RPBE on r2SCAN geometries run on purple plague (AuAl2) in No. 225, gold-site zirconium (remark: not checked against measurements) finished: solution energy (against bulk Zr and bulk Au) = 3.22 eV
RPBE on rescaled r2SCAN geometries run on iridium monosilicide (IrSi) in No. 62, He bound to the Si vacancy, He neighbors: 6 Ir + 2 Si, incl. vacancy formation energy, μ(He) from He(g), μ(Si) from elemental Si (remark: not checked against measurements) finished: solution energy (without zero-point energy) = 4.89 eV, solution energy (with zero-point energy from r2SCAN) = 4.96 eV
r2SCAN run on TiTaN2 in I41/amd, Si on N's site, an ordered alloy (remark: not checked against measurements) finished: solution energy (against bulk Si and N2) = 6.04 eV
PBEsol on rescaled r2SCAN geometries run on nickel monosilicide (NiSi) in No. 62, phosphorus at an interstitial site, energetically most favorable site, gaseous P2 as the P reservoir (remark: not checked against measurements; the lowest interstitial has a host atom off its site, which may take a high barrier to reach; in the undisturbed crystal it would dissolve less, bind to vacancies much more strongly and perhaps move faster) finished: solution energy (without zero-point energy) = 1.46 eV, solution energy (with zero-point energy from r2SCAN) = 1.50 eV
PBEsol on r2SCAN geometries run on niobium disilicide (NbSi2) in No. 180, silicon-site tungsten (remark: not checked against measurements) finished: solution energy (against bulk W and bulk Si) = 2.84 eV
RPBE on rescaled r2SCAN geometries run on TiSi2 in Cmcm, B trapped at a vacancy of Ti, B next to 3 Si and 3 Ti, host Si displaced off the lattice sites, including the vacancy's formation, B taken from B2H6 with release of H2, removed Ti referred to the pure element (remark: not checked against measurements) finished: solution energy (without zero-point energy) = 4.10 eV, solution energy (with zero-point energy from r2SCAN) = 3.76 eV
PBEsol on r2SCAN geometries run on ditungsten carbide (W2C) in No. 162, carbon-site osmium, most stable of the symmetry-inequivalent sites, chemical-potential limits from the pure elements or the onset of spontaneous vacancies, other compounds neglected (remark: not checked against measurements) finished: solution energy (W-rich, Os from bulk Os) = 5.19 eV, solution energy (C-rich, Os from bulk Os) = 5.39 eV
r2SCAN+rVV10 on rescaled r2SCAN geometries run on Nb4N3 in I4/mmm, O trapped at a vacancy of Nb, the lowest of the inequivalent Nb sites, O next to 5 Nb, host N displaced off the lattice sites, including the vacancy's formation, O taken from H2O with release of H2, removed Nb referred to the pure element (remark: not checked against measurements) finished: solution energy (without zero-point energy) = 0.11 eV, solution energy (with zero-point energy from r2SCAN) = -0.12 eV
r2SCAN run on IrO2 in P42/mnm, Bi on Ir's site (remark: not checked against measurements) finished: solution energy (against bulk Bi and bulk Ir) = 0.95 eV
r2SCAN run on RuTi in No. 221, titanium-site lanthanum, rich limits from the elemental reference phases or the onset of spontaneous vacancy formation, neglecting secondary compound phases (remark: not checked against measurements) finished: solution energy (Ru-rich, La from bulk La) = 2.25 eV, solution energy (Ti-rich, La from bulk La) = 3.95 eV
r2SCAN run on trimolybdenum silicide (Mo3Si) in No. 223, silicon-site indium, rich limits from the elemental reference phases or the onset of spontaneous vacancy formation, neglecting secondary compound phases (remark: not checked against measurements) finished: solution energy (Mo-rich, In from bulk In) = 0.78 eV, solution energy (Si-rich, In from bulk In) = 2.11 eV
r2SCAN+rVV10 on r2SCAN geometries run on amorphous SiO2 with one OH group to six Si, containing one interstitial Ge atom, defect charge +2, E_F at mid-gap, mean over cells (lowest-energy site in each) (remark: not checked against measurements; the glass is a bond-switching model) finished: solution energy (against bulk Ge) = 2.89 eV, solution energy (against a free Ge atom) = -1.17 eV
r2SCAN run on tungsten carbide (WC) in No. 187, tungsten-site platinum (remark: not checked against measurements) finished: solution energy (against bulk Pt and bulk W) = 3.35 eV
RPBE on r2SCAN geometries run on TiSi in Pnma, Nb on Si's site, rich limits set by the pure elements or spontaneous vacancies, ignoring other compounds (remark: not checked against measurements) finished: solution energy (Ti-rich, Nb from bulk Nb) = 1.63 eV, solution energy (Si-rich, Nb from bulk Nb) = 3.11 eV
r2SCAN run on scandium trialuminide (Al3Sc) in No. 221, scandium-site bismuth, rich limits from the elemental reference phases or the onset of spontaneous vacancy formation, neglecting secondary compound phases (remark: not checked against measurements) finished: solution energy (Al-rich, Bi from bulk Bi) = 3.12 eV, solution energy (Sc-rich, Bi from bulk Bi) = 5.09 eV
r2SCAN run on interstitial Ga atom in low-density a-SiO2, charge state 0, averaged over the lowest-energy site in each cell (remark: not checked against measurements; the glass is a bond-switching model) finished: solution energy (against bulk Ga) = 2.54 eV, solution energy (against a free Ga atom) = -0.30 eV
PBEsol on r2SCAN geometries run on Co atom dissolved interstitially in amorphous Si4O5N2, defect charge -1, E_F at mid-gap, mean over cells (lowest-energy site in each) (remark: not checked against measurements; a learned potential made the glass) finished: solution energy (against bulk Co) = 3.60 eV, solution energy (against a free Co atom) = -2.22 eV
PBEsol on rescaled r2SCAN geometries run on Ti2AlC in No. 194, Ar bound to the Ti vacancy, Ar in a 5Ti+7Al shell, one Al atom on an Ti site, vacancy-formation cost included, Ar gas and elemental Ti as reservoirs (remark: not checked against measurements) finished: solution energy (without zero-point energy) = 6.22 eV, solution energy (with zero-point energy from r2SCAN) = 6.25 eV
PBEsol on r2SCAN geometries run on atomic Ag incorporated interstitially in a-C:H ([H] = 36 at.%), defect charge +1, E_F at mid-gap, mean over cells (lowest-energy site in each) (remark: not checked against measurements; the glass is a bond-switching model) finished: solution energy (against bulk Ag) = 2.26 eV, solution energy (against a free Ag atom) = -0.83 eV
r2SCAN run on extra Ir atom in amorphous SiOₓ with x = 1.5, defect charge +2, E_F at mid-gap, mean over cells (lowest-energy site in each) (remark: not checked against measurements; the glass is a bond-switching model; the glass settled further in some cells) finished: solution energy (against bulk Ir) = 4.17 eV, solution energy (against a free Ir atom) = -2.93 eV
r2SCAN run on TiC in Fm-3m, Ir on Ti's site (remark: not checked against measurements) finished: solution energy (against bulk Ir and bulk Ti) = 3.79 eV
PBEsol on r2SCAN geometries run on nickel disilicide (NiSi2) in No. 225, platinum at an interstitial site (remark: not checked against measurements; it pushes an atom of Ni off its site) finished: solution energy (against bulk Pt) = 0.78 eV
r2SCAN+rVV10 on r2SCAN geometries run on an extra Pt atom in amorphous Al2O3, charge +2, Fermi level at mid-gap, mean over cells' lowest sites (remark: not checked against measurements; a learned potential made the glass) finished: solution energy (against bulk Pt) = 3.81 eV, solution energy (against a free Pt atom) = -2.30 eV
PBEsol on r2SCAN geometries run on interstitial La atom in normal-density a-SiO2 generated by bond switching, defect charge +1, E_F at mid-gap, mean over cells (lowest-energy site in each) (remark: not checked against measurements; the glass is a bond-switching model) finished: solution energy (against bulk La) = -1.20 eV, solution energy (against a free La atom) = -5.94 eV
RPBE on r2SCAN geometries run on Ni2Si in Pnma, Sn on Si's site (remark: not checked against measurements) finished: solution energy (against bulk Sn and bulk Si) = 1.68 eV
r2SCAN+rVV10 on rescaled r2SCAN geometries run on tungsten mononitride (WN) in No. 221, C bound to the W vacancy, C adjacent to 5 W, counting the cost of creating the vacancy, diamond as C source, pure W as sink for the removed atom (remark: not checked against measurements) finished: solution energy (without zero-point energy) = 3.36 eV
PBEsol on r2SCAN geometries run on MoSi2 in I4/mmm, interstitial Cd (remark: not checked against measurements; may not be converged with the cell's size; a lower, disordered structure isn't counted; it pushes an atom of Si off its site) finished: solution energy (against bulk Cd) = 7.22 eV
PBEsol on rescaled r2SCAN geometries run on Ru2Al3 in No. 139, phosphorus at an interstitial site, P absorbed from P2 gas into its preferred site, coordinated to 2 Al and 4 Ru (remark: not checked against measurements) finished: solution energy (without zero-point energy) = 1.15 eV, solution energy (with zero-point energy from r2SCAN) = 1.20 eV
optB86b-vdW on r2SCAN geometries run on Ti2AlN in No. 194, indium at an interstitial site (remark: not checked against measurements; it pushes an atom of Al off its site) finished: solution energy (against bulk In) = 2.55 eV
r2SCAN+rVV10 on r2SCAN geometries run on borosilicate glass (4 B : 15 Si) with a single La interstitial, charge state 0, averaged over the lowest-energy site in each cell (remark: not checked against measurements; the glass is a bond-switching model) finished: solution energy (against bulk La) = 0.02 eV, solution energy (against a free La atom) = -4.19 eV
r2SCAN+rVV10 on rescaled r2SCAN geometries run on cobalt aluminide (CoAl) in No. 221, P bound to the Co vacancy, P with 8 Al and 6 Co neighbors, including Co vacancy formation, chemical potentials from gaseous P2 for P and the pure element for Co (remark: not checked against measurements; run without spin, though r2SCAN would give the crystal moments) finished: solution energy (without zero-point energy) = 1.55 eV, solution energy (with zero-point energy from r2SCAN) = 1.57 eV
PBEsol on r2SCAN geometries run on cobalt disilicide (CoSi2) in No. 225, silicon-site osmium (remark: not checked against measurements) finished: solution energy (against bulk Os and bulk Si) = 1.24 eV